- BH3* → BH2* + H* on Ir(111) with 2.5 Me-amd per nm², 1.61 nm² cell, Me-amd: N,N'-dimethylacetamidinate: RPBE//rev-vdW-DF2 (remark: not checked against measurements) reaction energy relative to isolated adsorbed species, without coadsorbate interactions 0.35 eV